DFT results

[G0W0 from r2SCAN] Hg4I7Br (P-1): bandgap calculated with G0W0 = 2.53 eV
[r2SCAN+rVV10] AgCsPSe3 (P21/c): G = 8 GPa, Young modulus = 21 GPa
[r2SCAN meta-GGA] GaTa (P213): net spin moment = 0.00 Bohr magnetons per atom
[GGA-PBEsol] (301)-oriented VTiC surface (I-42d): E_surf = 3.12 J/m²
[r2SCAN meta-GGA] CdCu2GeTe2S2 (C2): V/N = 23.8 Å³/atom
[the study of adsorption in HSE06 (starting from r2SCAN's structures)] (10-11)-oriented Ni15Sr2Li2 surface (R-3m): HSE06 adsorption energy of H = -0.77 eV, E_ads of CO (HSE06) = -1.727 eV, difference in adsorption energy (H minus CO) at the HSE06 level = 0.96 eV
[r2SCAN meta-GGA] (10-10)-oriented Sn2GaCo3 surface (P6/mmm): WF = 4.50 eV
[r2SCAN meta-GGA] Al4Nb2Mg (I4/mmm): crystallographic density Dx = 4.19 g/cm^3, formation energy with respect to competing phases = 221 meV/atom, atomization energy per atom = 4.30 eV atom⁻¹, density of states at the Fermi level = 0.44 per eV per atom
[rev-vdW-DF2] Sn2SrBr6 (C2/m): crystallographic density Dx = 4.59 g/cm^3, formation energy with respect to competing phases = 21 meV/atom
[r2SCAN meta-GGA] MoYN2 (Pnma): V/N = 12.0 Å³/atom
[r2SCAN meta-GGA] ZrHfN2 (R-3m): B0 = 270 GPa
[r2SCAN+rVV10] ZnNaAs (P4/nmm): energy separation to the next conduction band at the CBM = 0.13 eV, smallest separation ΔE_min to the next band for near-edge hole states = 0.00 eV, effective hole mass mh* along the direction of smallest mass = 0.26 m_e, mh* along the heaviest direction = 1.88 m_e, absolute VBM offset between spin channels = 0.00 eV, VB1–VB2 splitting at the VBM = 0.00 eV
[the study of a molecule's splitting in DFT (r2SCAN, on a path from the gas that only a learned potential relaxed)] (0001)-oriented vanadium aluminium carbide MAX phase surface (P63/mmc) (remark: on the V side of (0001)): H2 dissociation barrier starting from the gas-phase molecule at the r2SCAN level = 0 eV
[optB86b-vdW] Ta2ReS6 (Cm): formation energy from the elements = -1.03 eV atom⁻¹
[r2SCAN+rVV10] Y7LaO12 (C2/c): formation energy from the elements = -3.88 eV atom⁻¹
[r2SCAN meta-GGA] pilsenite (Bi4Te3): net spin moment = 0.00 Bohr magnetons per atom